Calculated properties

Task: estimate the r²SCAN result for Y2ScAlN (space group P4/mmm).
Answer: Bader partial charge averaged over Y sites 1.49 e, Bader partial charge averaged over Sc sites 1.41 e, Bader partial charge averaged over Al sites -2.31 e and Bader partial charge averaged over N sites -2.08 e